Simulation summary

When interstitial F at the Σ3 (111)[1$\bar{1}$0] STGB in CsCl-structured NiAl (3.52 solute atoms per nm²) is calculated with r2SCAN + Landauer transport (remark: this method missed its lab check on pure metals' clean boundaries; the solute changed the boundary's structure; may not be converged), the solute-induced increase in specific grain boundary resistance is 0.551 fΩ m², the specific resistance (resistance × area) is 1.25 fΩ m², the 1 − T̄ (T̄ = mean electron transmission probability) is 57.5 % and the G/A (Landauer) is 0.4594 ×10¹⁵ S/m².
We ran LAK + Landauer transport on Mg at the symmetric Σ3 (111)[1$\bar{1}$0] tilt GB in body-centered cubic Mo (substituting for Mo, 1.45 solute atoms per nm²) (remark: the same calculation in r2SCAN missed its lab check on pure metals' clean boundaries; may not be converged) and found that its solute-induced increase in specific grain boundary resistance is 0.027 fΩ m², its specific resistance (resistance × area) is 0.834 fΩ m², its 1 − T̄ (T̄ = mean electron transmission probability) is 49.2 % and its G/A (Landauer) is 0.5898 ×10¹⁵ S/m².
When interstitial S at an asymmetric Σ75 (3 $\bar{4}$ 0)/(2 $\bar{1}$1 10) GB in fcc Cu, 52.2° (site ranked 21 of 62 from the most stable by a learned potential, 1.04 solute atoms per nm²) is calculated with PBEsol + Landauer transport (remark: the same calculation in r2SCAN missed its lab check on pure metals' clean boundaries; the solute changed the boundary's structure), the solute-induced increase in specific grain boundary resistance is 0.107 fΩ m², the specific resistance (resistance × area) is 0.302 fΩ m², the 1 − T̄ (T̄ = mean electron transmission probability) is 26.1 % and the G/A (Landauer) is 0.8636 ×10¹⁵ S/m².
When C_i at the asymmetric 22° GB (10 $\bar{9}$ $\bar{1}$ 7)/(5 $\bar{1}$1 6 7), hcp Ru (site ranked 74 of 101 from the most stable by a learned potential, 0.84 solute atoms per nm²) is calculated with PBEsol + Landauer transport (remark: the same calculation in r2SCAN missed its lab check on pure metals' clean boundaries), the solute-induced increase in specific grain boundary resistance is 0.015 fΩ m², the specific resistance (resistance × area) is 0.683 fΩ m², the mean electron reflectivity seen from the (10 $\bar{9}$ $\bar{1}$ 7) grain is 51.3 %, the mean electron reflectivity seen from the (5 $\bar{1}$1 6 7) grain is 52.5 % and the G/A (Landauer) is 0.7601 ×10¹⁵ S/m².
We ran LAK + Landauer transport on Ni replacing Si at a (011) twin boundary in NiSi (MnP-type) (3.01 solute atoms per nm²) (remark: the same calculation in r2SCAN missed its lab check on pure metals' clean boundaries; the solute hardly binds there; the solute's site lies off the boundary plane; the solute changed the boundary's structure; may not be converged) and found that its solute-induced increase in specific grain boundary resistance is 0.87 fΩ m², its specific resistance (resistance × area) is 2.75 fΩ m², its 1 − T̄ (T̄ = mean electron transmission probability) is 60.7 % and its G/A (Landauer) is 0.2202 ×10¹⁵ S/m².
We ran LAK + Landauer transport on Ni on the Ru site at the Σ3 (111)[1$\bar{1}$0] symmetric tilt grain boundary of CsCl-type RuAl (6.49 solute atoms per nm²) (remark: the same calculation in r2SCAN missed its lab check on pure metals' clean boundaries; the solute hardly binds there; the solute's site lies off the boundary plane; may not be converged) and found that its solute-induced increase in specific grain boundary resistance is -0.59 fΩ m², its specific resistance (resistance × area) is 0.935 fΩ m², its 1 − T̄ (T̄ = mean electron transmission probability) is 56.5 % and its G/A (Landauer) is 0.6045 ×10¹⁵ S/m².
We ran PBEsol + Landauer transport on O at the Σ9 (221)[1$\bar{1}$0] symmetric tilt grain boundary in fcc Rh (interstitial, 1.15 solute atoms per nm²) (remark: the same calculation in r2SCAN missed its lab check on pure metals' clean boundaries; may not be converged) and found that its solute-induced increase in specific grain boundary resistance is 0.028 fΩ m², its specific resistance (resistance × area) is 0.436 fΩ m², its 1 − T̄ (T̄ = mean electron transmission probability) is 49.5 % and its G/A (Landauer) is 1.135 ×10¹⁵ S/m².
We ran PBEsol + Landauer transport on Co at the Σ11 (113)[1$\bar{1}$0] STGB in fcc Ir (substituting for Ir, 2.72 solute atoms per nm²) (remark: the same calculation in r2SCAN missed its lab check on pure metals' clean boundaries; the functionals differ widely on the added resistance; what a magnetic solute adds depends strongly on the functional; may not be converged) and found that its solute-induced increase in specific grain boundary resistance is 0.050 fΩ m², its specific resistance (resistance × area) is 0.329 fΩ m², its 1 − T̄ (T̄ = mean electron transmission probability) is 40.3 % and its G/A (Landauer) is 1.224 ×10¹⁵ S/m².